DFT results

With HSE06 hybrid DFT, we obtain for Ca replacing Mo (Ca_Mo) in hexagonal molybdenum ditelluride a shortest Ca–Te separation, defect charge 0 of 2.91 angstrom, a Ca displacement from the ideal lattice site, charge state 0 of 0.02 angstrom, a shortest Ca–Te separation, defect charge -1 of 2.92 angstrom, a Ca displacement from the ideal lattice site, charge state -1 of 0.01 angstrom, a shortest Ca–Te separation, defect charge -2 of 2.92 angstrom and a Ca displacement from the ideal lattice site, charge state -2 of 0.05 angstrom.